Crystal  Symmetry  Case  Functional  Remark  Result
C20H8N2S4  P21  at 3 GPa  HSE06+D3(BJ)  -  calculated minimum vertical band gap 2.345 eV; harmonic mean of the directional hole effective masses 1.411 m_0
cubic NbMnIrAl  F4̄3m  -  HSE06  -  longitudinal sound velocity vl (polycrystalline) 6.384 km s⁻¹; S-wave velocity of the polycrystalline material 3.696 km s⁻¹; elastic Debye temperature θD 506.8 K
orthorhombic Ba₄AgAuO₆  Cmcm  under 20 GPa  PBEsol  doubtful: the result may have an error that comes from the set-up or the analysis  electron band mass 0.61 m_0
monoclinic Ti₁₀B₅CSi₄  Pm  -0.5% [100] uniaxial strain  PET-MAD-S 1.6 (machine-learned potential)  -  average volume per atom 13.2 Å^3/atom
AsSbSeTe₂  -  ultrathin sheet  PET-OMAD-S (machine-learned potential)  -  in-plane ⟨Y2D⟩ 38.32 N/m
tetragonal Ta₂Ir₂Zn  P4/mbm  -  r2SCAN  -  density of states within about 0.2 eV of the Fermi energy 0.484 states/eV per atom
tetragonal HfFe₂B₂  I4/mmm  -0.75% (001) biaxial strain  PBEsol  -  magnetization M 0.00 Bohr magnetons per atom
monoclinic C₉H₁₀N₂  P2₁  -  optB88-vdW  doubtful: it includes the strain energy of another functional's geometry  heat of formation -0.06 eV atom⁻¹